Computed values

Formula & Symmetry & Case & Method & Remark & Result \\
\hline
CsNaWCl$_{6}$ & #149 & - & r2SCAN & without LO-TO splitting & top optical phonon 342 cm-1 \\
AgCu$_{8}$ & #139 & +2.4% biaxial (001) strain at constant perpendicular cell length & r2SCAN & - & lowest optical phonon at the zone centre (negative if imaginary) 57.76 cm⁻¹ \\
TaNb$_{2}$Mo$_{3}$ & #123 & - & HSE06 & - & calculated band gap 0.00 eV \\
RuPt$_{2}$Zn & #123 & - & PET-MAD-S 1.6 (machine-learned potential) & - & energy of formation -0.11 eV/atom \\
ordered Ge$_{0.25}$Si$_{0.75}$ & #160 & (0001) biaxial strain, ε = -1.6% & PET-OMAD-S (machine-learned potential) & - & energy relative to the unstrained cell 6.152 meV/atom; mean in-plane stress, positive in tension -3.059 GPa \\
Ca$_{2}$AsPS$_{6}$ & #146 & - & vdW-DF3-opt2 & - & volume 23.9 Å³/atom \\
Cd2HgSe2Te & Cm & - & r2SCAN & - & lattice constant a 16.45 Å; lattice constant b 4.453 Å; lattice constant c 10.57 Å; density 6.332 g/cm³; mean distance to the nearest neighbour 2.694 Å; β of the conventional cell 105.5 ° \\
CsAuZnTeSe & #12 & - & PET-MAD-S 1.6 (machine-learned potential) & - & bulk modulus 20 GPa \\